Simulation summary

## TiAl₃ (titanium trialuminide) (I4/mmm), (101) slab, D022 structure, 17.4 Å slab, with a stepped cut in a cell of 5.06 × 7.40 Å at 73°
DFT-r2SCAN results
remark: r2SCAN probably overstates the clean faces' magnetism
workfunction: 4.38 eV

## Co (P63/mmc), (0 1 -1 10) surface, unreconstructed, vicinal to (0001)
RPBE on rescaled PBEsol geometries results
remark: not checked against measurements
workfunction: 4.50 eV

## TiN (titanium(III) nitride) (Fm3̄m), (332) slab, unreconstructed, vicinal to Ti-terminated (111), second-lowest-energy step-edge termination (PBEsol, midway chemical potentials), least-coordinated atom Ti with 2 neighbours, deficit of 0.33 N atoms per period relative to bulk and terraces
DFT-PBEsol results
remark: not checked against measurements
workfunction: 4.24 eV
observed: TiN (Fm-3m): work function = 4.7 eV

## Mn-doped Ta(110) with 0.25 ML Mn substituted in the surface layer
RPBE results
remark: the clean slab's structure differs between functionals; the added element's arrangement is assumed
workfunction: 4.35 eV

## Ru (elemental ruthenium) (P6₃/mmc), brittle cleavage along a (0001) sheet of Ir solutes occupying Ru lattice sites, Ir coverage 3.95 atoms nm⁻² or 1 per 4 primitive 1×1 cells, no net cell charge, cleavage through a 2.13 Å interlayer gap, Ir on the relaxed free surface after separation
DFT-r2SCAN results
workfunction (of the face with Ir): 5.13 eV

## Ir (iridium) (Fm3̄m), (7 5 1̄)-oriented surface, non-reconstructed, misoriented from the (110) plane
RPBE on rescaled PBEsol geometries results
remark: not checked against measurements
workfunction: 4.82 eV

## graphene under 1.5% of biaxial tension
r2SCAN+rVV10 results
workfunction: 4.40 eV

## W (Im-3m), (100) surface, unreconstructed
RPBE on rescaled PBEsol geometries results
remark: not checked against measurements
workfunction: 3.95 eV
observed: work function = 4.58 eV (single crystal, (100) face, effective thermionic work function, best estimate from several measurements, thermionic emission)

## Mg (elemental magnesium) (P6₃/mmc), (011̄2) slab, surface relaxed with 1×1 periodicity, 16.9 Å slab terminated at a 0.63 Å interplanar gap
DFT-r2SCAN results
workfunction: 3.72 eV
observed: Mg (hcp, P63/mmc): work function = 3.64 eV (photoelectric)